DFT results

With HSE, we obtain for Ga on Mg's site next to Na on Mg's site in MgO [Fm-3m] (charge -1, spin 1/2, about C2v symmetry, nucleus: Mg with 6 O at 2.05 to 2.11 Å, 4.24 Å from the atom with the most spin, mean of 2 alike) (remark: this charge is never the stable one) an e²qQ/h for ²⁵Mg of -2.28 MHz, an EFG asymmetry parameter η of 0.01, a net unpaired spin inside the atomic Voronoi polyhedron of 0.009 electrons, a s contribution to the site's PAW-sphere spin magnetisation of 0.003 electrons, an integrated p spin density inside the atomic PAW sphere of 0.002 electrons and an atomic d spin population ρd (PAW sphere) of 0.001 electrons.